LC-ωPBE-D3(BJ)/SMD//B3LYP-D4 run on the aqueous cleavage of the Si-N bond of Si(NH2)(OH)2-NH2 (a cluster model of silicon nitride) by water, 3 further explicit waters, in pure water, associative path (remark: this method missed its lab check; the change with temperature is unreliable; ωB97M-V's Si-N barriers are far below those from measured etch rates) finished: log10 of the Eyring rate constant per bond (s⁻¹) in pure water at 80 °C = 3.3, log10 of the Eyring rate constant per bond (s⁻¹) in pure water at 160 °C = 3.4
r2SCAN-D4/SMD//B3LYP-D4 run on the aqueous cleavage of the Si-Sn bond of SiH3-SnH3 (a cluster model of SiGeSn) by F⁻, 3 further explicit waters, etchant at 1 mol/L, associative path (remark: this method missed its lab check; the change with temperature is unreliable) finished: base-10 logarithm of the per-bond Eyring rate in s⁻¹ at 80 °C and an etchant concentration of 1 mol L⁻¹ = 3.3
DLPNO-CCSD(T)/CBS//B3LYP-D4 plus ωB97M-V/SMD solvation run on aqueous cleavage of the Si-As bond of SiH2(OH)-AsH2 (a cluster model of arsenic-doped silicon) by water, in neat water with 3 additional explicit waters, direct route without adduct formation (remark: this method missed its lab check; the change with temperature is unreliable) finished: log10 of the Eyring rate constant per bond (s⁻¹) in pure water at 80 °C = -0.8, log10 of the Eyring rate constant per bond (s⁻¹) in pure water at 160 °C = 0.5
ωB97M-V/C-PCM//B3LYP-D4 run on aqueous Si–N cleavage of the Si(OH)₃-NH₂ cluster model of SiN_x with water as the reactant and HF as the promoter, with 3 extra explicit water molecules and 1 M etchant, via an associative route (remark: this method missed its lab check; the change with temperature is unreliable; another path, with a much lower barrier, may be taken instead; ωB97M-V's Si-N barriers are far below those from measured etch rates) finished: base-10 logarithm of the per-bond Eyring rate in s⁻¹ at 80 °C and an etchant concentration of 1 mol L⁻¹ = 9.2
LC-ωPBE-D3(BJ)/SMD//B3LYP-D4 run on breaking of the Ge-H bond by aqueous HF₂⁻ in germanium modeled as the cluster Ge(GeH₃)₂(OH)-H, with 3 extra explicit water molecules and 1 M etchant, via an associative route (remark: this method missed its lab check; the change with temperature is unreliable; ωB97M-V's barriers for Ge and SiGe are far above those from measured etch rates) finished: base-10 logarithm of the per-bond Eyring rate in s⁻¹ at 80 °C and an etchant concentration of 1 mol L⁻¹ = -7.3
r2SCAN-D4/SMD//B3LYP-D4 run on the aqueous cleavage of the Ge-H bond of GeH(GeH3)2-H (a cluster model of germanium) by HF2⁻, 1 further explicit water, etchant at 1 mol/L, direct path with no adduct (remark: this method missed its lab check; the change with temperature is unreliable; with so few waters the separated reactants lie too high, so the etchant seems too reactive; ωB97M-V's barriers for Ge and SiGe are far above those from measured etch rates) finished: base-10 logarithm of the per-bond Eyring rate in s⁻¹ at 80 °C and an etchant concentration of 1 mol L⁻¹ = -6.3
PBE0-D3(BJ)/SMD//B3LYP-D4 run on aqueous oxidation of the Si-H bond of Si-H at a corner of a ten-atom cage cut from silicon and capped with H, as on a (111) face (a cluster model of silicon) by H2O2, reactants plus 3 explicit H2O, etchant conc. 1 M, multistep oxidative route (remark: this method missed its lab check; the change with temperature is unreliable) finished: base-10 logarithm of the per-bond Eyring rate in s⁻¹ at 80 °C and an etchant concentration of 1 mol L⁻¹ = -8.3
PBE0-D3(BJ)/SMD//B3LYP-D4 run on the aqueous cleavage of the Si-Ge bond of Si(GeH3)(OH)2-GeH3 (a cluster model of SiGe) by water (helped by H3PO4), 3 further explicit waters, etchant at 1 mol/L, associative path (remark: this method missed its lab check; the change with temperature is unreliable; ωB97M-V's barriers for Ge and SiGe are far above those from measured etch rates) finished: base-10 logarithm of the per-bond Eyring rate in s⁻¹ at 80 °C and an etchant concentration of 1 mol L⁻¹ = -0.8, base-10 logarithm of the per-bond Eyring rate in s⁻¹ at 160 °C and an etchant concentration of 1 mol L⁻¹ = -0.3